Calculated properties

- InGa3AlSb5 (Cm), +3% uniaxial strain along [1-100], other dimensions held: r²SCAN elastic strain energy 7.579 meV/atom, σ_uniaxial (tensile > 0) 2.676 GPa
- Hf3SSe3Te2 (#156): LDA DOS within ~0.2 eV of EF 0.216 states/eV per atom
- AuAlSe2 (#166): r²SCAN ΔHf -0.62 eV atom⁻¹
- PbZrO3 (Pbam): GGA-PBEsol me* 0.36 m0
- Hg2Mg3SSe4 (#160), +2.4% axial strain in the [0001] direction: GGA-PBEsol (remark: doubtful: the gap is so narrow that the bands may be crossed or inverted) calculated lowest direct band-gap energy E_dir 0.112 eV
- ZnAt2 (I-42d): r²SCAN directionally averaged hole effective mass (harmonic mean) 0.518 m0, modulus of rigidity (Hill average) 6.11 GPa, E_Hill 15.02 GPa, elastic tensor component C11 14.98 GPa, elastic tensor component C12 2.18 GPa
- Ni5PbGe (#123), in the Pt5PbGe lattice: PBEsol+SOC DOS within ~0.2 eV of EF 0.485 states/eV per atom
- Sc2ZnAl (#123): HSE12 calculated E_gap 0.00 eV
- L12 titanium trialuminide (#221), -3% [110] uniaxial strain, lateral dimensions fixed: revTPSS DOS within ~0.2 eV of EF 0.566 states/eV per atom, average vF 5.208 10⁵ m/s, elastic strain energy 11.82 meV/atom, σ_uniaxial (tensile > 0) -7.961 GPa
- In4Al2N3P3 (#156): PET-OMat-S (machine-learned potential) K0 86 GPa
- CaK2Se2 (#164): PET-OMat-S (machine-learned potential) average volume per atom 32.5 Å3/atom
- Th2NAsO (#1): MACE-MPA-0+D3(BJ) (machine-learned potential) modulus of rigidity (Hill average) 66.59 GPa, E_Hill 169.3 GPa, frequency of the highest optical mode at Γ in the computed cell 483.4 cm-1, ΔE vs. P3m1 order 0.550 meV/atom, Poisson's ratio (Hill) 0.272, longitudinal wave speed cL in a polycrystal 4.673 km/s
- LuGa2Al2 (I4/mmm), -1% biaxial strain in the (001) plane: HSE calculated E_gap 0.00 eV
- MoNi3 (#166): r²SCAN+rVV10 ΔHf 0.19 eV atom⁻¹
- CrPd2Ag (P4/mmm), at 16 GPa: HSEsol net magnetization 0.94 μB per atom
- Ce2Cu2AlGa5 (#38): PET-OMat-S (machine-learned potential) modulus of rigidity (Hill average) 41.46 GPa, E_Hill 105.0 GPa, Poisson's ratio (Hill) 0.267, longitudinal wave speed cL in a polycrystal 4.341 km/s, isotropic aggregate VS 2.448 km/s, elastic Debye temperature θD 304.9 K